Calculations on the rhombohedral CuCr₄VOS₇(112̄0) surface (R3m) with DFT-r2SCAN yield a surface energy of 0.9 J/m2.
Calculations on the hexagonal Co₆PdPt(101̄0) surface (P6̄m2) with DFT-r2SCAN yield a surface energy of 2.0 J/m2.
Calculations on the cubic Bi₂Sn₃Te₃(310) surface (Pm3̄m) with r²SCAN+rVV10 yield a surface energy of 0.5 J/m2.
With DFT-r2SCAN, we obtain for the orthorhombic Ti₆CrFe₅N₂(101) surface (Imma) a surface energy of 2.3 J/m2.
Calculations on the cubic Ti₁₂Mn₁₂C₅(331) surface (F4̄3m) with DFT-r2SCAN yield a surface energy of 2.4 J/m2.
With DFT-r2SCAN, we obtain for the tetragonal Be₁₃Si₃B₆C₂(100) surface (P4̄m2) a surface energy of 1.8 J/m2.
Calculations on the monoclinic Cu₄Ti₃O₈(141̄) surface (P2/c) with DFT-r2SCAN yield a surface energy of 0.8 J/m2.
Calculations on the trigonal Sb₂B₉N₉(112̄3) surface (P321) with r²SCAN+rVV10 (remark: may be polar) yield a surface energy of 2.0 J/m2.
Calculations on the thortveitite-type Sc₂Si₂O₇(201̄) surface with DFT-r2SCAN yield a surface energy of 1.2 J/m2.
With DFT-r2SCAN, we obtain for the tetragonal ZnPtS₂(100) surface (P4₂/mmc) a surface energy of 0.8 J/m2.
With DFT-r2SCAN, we obtain for the (101) surface of Co9Si4B2 (I-42m) a surface energy of 2.4 J/m2.
With DFT-r2SCAN, we obtain for the orthorhombic Th₂Se₃(101) surface (Pnma) a surface energy of 0.6 J/m2.